KTl5In6Se12 (potassium thallium indium selenide) (space group P4/nbm), (100) face | r2SCAN+rVV10 | ionisation energy: 5.8 eV